Crystal	Symmetry	System	Theory	Remark	Result
aqueous-phase Si–Cl scission of SiH₃-Cl by the OH⁻ ion	-	3 additional explicit water molecules, 1 M etchant, direct pathway without adduct formation	DLPNO-CCSD(T)/CBS//B3LYP-D4 plus ωB97M-V/SMD solvation	this method missed its lab check; no saddle was found, so a constrained structure stands in for it; in ωB97M-V/SMD it lies below a neighboring minimum, so is no barrier from that side	free-energy barrier from the separated reactants for Si–O bond formation and Si–Cl bond cleavage with hydrogen transfer at 25 °C 31.7 kJ mol⁻¹
orthorhombic rhodium monosilicide	Pnma, #62	-	PBEsol + non-self-consistent spin-orbit coupling on rescaled r2SCAN geometries	-	bulk electronic density of states at E_F 0.286 states/(eV atom)
monoclinic ZrO2(001) on amorphous SiO2	-	O atom (bonded to 2 Si at 1.64 Å with an angle of 143°; 5.1 Å into the amorphous SiO2 from the interface) in a stack	PBEsol ΔSCF on HSE06 geometries	atoms' shifts narrowly missed their lab check; one small model of the interface; includes this model's interface dipole	ΔBE of O 1s (reference: mean line inside monoclinic ZrO₂) 2.15 eV; initial-state part of the O 1s shift (relative to the mean line inside the monoclinic ZrO2) 0.35 eV; final-state (screening) part of the O 1s shift (relative to the mean line inside the monoclinic ZrO2) 1.80 eV
interstitial H in amorphous In-Ga-Zn oxide (In:Ga:Zn = 4:1:1)	-	mean over sites, Fermi level at the conduction band minimum, against ½H2	r2SCAN	a learned potential made the glass; not checked against measurements	defect formation energy E^f[X^q] for q = +1 -1.11 eV; E_f (q = -1, hydride only at q = -1) 1.44 eV
MoOI adsorbed on Si-terminated tetragonal MoSi2(112)	-	-	detailed balance with unit sticking on optB88-vdW//rev-vdW-DF2	the same calculation in rev-vdW-DF2 missed its lab check on binding energies	common logarithm of the desorption rate coefficient k_des in s⁻¹ at 200 °C -41.8; common logarithm of the desorption rate coefficient k_des in s⁻¹ at 300 °C -31.3; common logarithm of the desorption rate coefficient k_des in s⁻¹ at 400 °C -23.8
surface reaction Al(CH₃CH(CH₂)CH₃)(CH₃O)(ads) → Al(CH₃CH(CH₂)CH₃)(ads) + CH₃O(ads) on the Al termination of Al₃Ta(110)	-	-	RPBE//rev-vdW-DF2	this method puts whole depositions too far uphill	reaction energy for separately adsorbed reactants and products 0.55 eV
In-Ga-Zn oxide (amorphous, 5:1:3 metal atomic ratio)	-	O atom (bonded to 3 In and 1 Zn; to 3 In without the defect; 3.63 Å from the defect) at an O vacancy holding one H (charge +1; as H on metal; the missing O was bonded to 3 In and 1 Zn; nearest metals Zn at 1.6 Å, In at 2.1 Å, In at 2.6 Å, Zn at 3.0 Å and In at 3.0 Å)	LAK on r2SCAN geometries	such values missed their lab check; a learned potential made the glass	nuclear quadrupole coupling constant C_Q of ¹⁷O 3.04 MHz
bare Mo(110)	-	reaction Mo(PhEt)2 → Mo(PhEt)* + PhEt* (Mo(PhEt)2 = bis(ethylbenzene)molybdenum) at a full inhibitor layer of ethanol (bound by EtOH → C2H5O* + ½ H2; 5.9 per nm²), 1.54 nm² cell, gas at 10 Pa	transition-state theory on optB88-vdW//r2SCAN+rVV10	not checked against measurements; from a constrained structure, not a true saddle; the inhibitors move aside, over an unknown barrier; the top may be a constrained point on the way into the layer; with estimated vibrations	log10(k/s⁻¹) from the adsorbed state at 250 °C -28.4
adsorbed SiCl₄ on Co/Si-terminated CoSi(100)	-	-	rev-vdW-DF2	this method missed its lab check on binding energies	Gibbs adsorption energy within the harmonic approximation at 200 °C and 10 Pa 0.57 eV; Gibbs adsorption energy within the harmonic approximation at 300 °C and 10 Pa 0.81 eV; Gibbs adsorption energy within the harmonic approximation at 400 °C and 10 Pa 1.04 eV
In-Ga-Zn oxide (amorphous, 1:2:1 metal atomic ratio)	-	Ga atom (bonded to 4 O; 2.84 Å from the defect) at an O vacancy (charge +2; the missing O was bonded to 1 In, 2 Ga and 1 Zn; nearest metals Ga at 2.4 Å, Zn at 2.5 Å, In at 2.5 Å, Ga at 2.8 Å and Ga at 3.6 Å)	HSE06 on r2SCAN geometries	such values missed their lab check; a learned potential made the glass	quadrupole interaction constant C_Q of the ⁷¹Ga nucleus 17.6 MHz
In-Ga-Zn oxide (amorphous, 1:3:6 metal atomic ratio)	-	Zn atom (bonded to 4 O; 2.96 Å from the defect) at an O vacancy holding one H (charge +1; as H on metal; the missing O was bonded to 1 In and 2 Zn; nearest metals Zn at 1.9 Å, In at 2.1 Å, Zn at 2.4 Å, Zn at 3.0 Å and Zn at 3.0 Å)	r2SCAN	not checked against measurements; a learned potential made the glass; without the cell's charged background, about 0.2 eV higher per unit of positive charge; with the core hole its sign may differ	initial-state Zn 1s binding energy relative to the average for zinc in the defect-free film 0.04 eV; initial-state Zn 1s core-level binding energy shift relative to the same atom in the defect-free structure 0.17 eV
zinc-blende ZnSe	F-43m	W on Zn's site, with the pure elements as reservoirs	r2SCAN with HSE06 band edges	not checked against measurements	energy of defect formation with the Fermi level at the gap centre 4.13 eV; ground-state defect charge for E_F − E_V = E_g/2 2 e